Computed values

Within DD-PBE0 on HSE06 geometries, a Zn-for-La substitution in hexagonal La2O3 [No. 164] (charge -2, spin 1/2, about Cs symmetry, nucleus: La with 7 O at 2.38 to 2.82 Å, 3.73 Å from the atom with the most spin, mean of 3 alike) (remark: this charge is never the stable one; the isotropic part lacks core polarization) is found to have a ¹³⁹La isotropic hyperfine coupling constant of 34.0 MHz and an anisotropic ¹³⁹La hyperfine coupling constant b (A∥ = a + 2b) of 5.00 MHz.